{"compound": "Cl2 adsorbed on GaN(0001) with OH on 3/4 of the top Ga atoms and H2O on the remaining 1/4", "system": "coverage 0.95 per nm², intact", "method": "r²SCAN+rVV10", "remark": "the slab has an unscreened polarization field; the surface is metastable, as it has a lower form", "closest bonding distance of adsorbate Cl to surface O [Å]": 2.31, "smallest H-acceptor separation among surface-donated O-H···Cl hydrogen bonds [Å]": 2.29, "largest change in chlorine-chlorine bond length on adsorption [Å]": 0.083}